Calculated properties

Formula; Space group; Method; Result
RbPr(CO3)2; C2/c; DFT-r2SCAN; distance to the next valence band 0.10 eV
Sn3AsTe2; I4/mmm; r²SCAN+rVV10; "plasma frequency 4.39 eV; rms Fermi velocity 6.29 ×10⁵ m/s; resistivity times mean free path 18.4 ×10⁻¹⁶ Ω m²; lowest plasma frequency 2.93 eV; highest plasma frequency 4.97 eV; resistivity times mean free path along best axis 14.5 ×10⁻¹⁶ Ω m²"
Y8P3Te3Se; R-3m; r²SCAN+rVV10; states at the Fermi level 0.38 per eV per atom
Y5HfP6; C2/m; DFT-r2SCAN; "nearest neighbours (Hf–P) 2.70 Å; nearest neighbours (Y–P) 2.79 Å"
Ca2CuGe2Si; Fmmm; DFT-r2SCAN; "elastic constant (C44) 34.6 GPa; elastic constant (C55) 69.5 GPa; elastic constant (C66) 35.0 GPa"
ZnGaON; Pmc21; DFT-r2SCAN; "elastic constant (C44) 47.9 GPa; elastic constant (C55) 60.3 GPa; elastic constant (C66) 67.3 GPa"
GeBr2F10; P21/c; r²SCAN+rVV10; "electron mass (at 4° from [10−1]) 2.1 m_e; electron mass (along b) 2.3 m_e; electron mass (at 19° from [101]) 2.9 m_e"
Zr2N2Se; P-3m1; DFT-r2SCAN; "electron density of states mass 0.71 m_e; effective density of conduction states at 300 K 1.5e+19 per cm³; distance to the next conduction band 1.72 eV; hole mass 0.54 m_e; hole density of states mass 0.53 m_e; effective density of valence states at 300 K 9.7e+18 per cm³"